Ga4NP3(11-20) surface (P3m1), 5.5 Å film / GGA-PBEsol / γ_surf: 0.68 J m⁻²
GaS (Pnnm) / AM05 (remark: doubtful: it includes the strain energy of another functional's geometry) / formation enthalpy: -0.56 eV atom⁻¹ [measured: GaS (P63/mmc): formation enthalpy -50 kcal/mol (298 K)]
ζ′-Au5Sn, Na at the Sn position (NaSn), 1 in 4 / TM (remark: doubtful) / substitutional energy: 0.26 eV
BiCaPd3 (Imma) / optB88-vdW / DOS within ~0.4 eV of EF: 0.493 states/eV per atom